DFT results

germanium in Fd3̄m, no. 227, P replacing Ge at a full screw dislocation, Burgers vector 1/2⟨110⟩, line along ⟨110⟩, core structure: glide set, reconstructed with a double period, one defect per 16.1 Å of line; DFT (r2SCAN); shortest bond length of P at the dislocation core in the +1 charge state: 2.38 Å; Löwdin Q(P), core site, charge state +1: 0.07 e; lowest-energy site to core center distance (q = +1): 4.3 Å; percentage excess in Voronoi volume, in the pristine core, at its preferred site in charge state +1: -3.3 %